Calculated properties

## cubic Cu (Fm-3m), free-standing (111) slab, 1.24 nm thick,, 6 atomic layers, with 9 Cl atoms/nm² adsorbed in an ordered layer on the top face
r2SCAN results
remark: not checked against measurements; the adsorbed atoms are so close that they probably repel and overlap
adsorption energy per Cl atom relative to ½ Cl2 (negative = bound, no ZPE): -0.94 eV

## CoSi (P213), free-standing 0.76 nm thick (111) film, 12 atomic layers, unlike faces with the top one Co-terminated and cut 0.71 Å above the next Si layer, with 3 Cl atoms/nm² adsorbed in an ordered layer on the top face
RPBE on rescaled r²SCAN geometries results
remark: not checked against measurements
adsorption energy per Cl atom relative to ½ Cl2 (negative = bound, no ZPE): -1.51 eV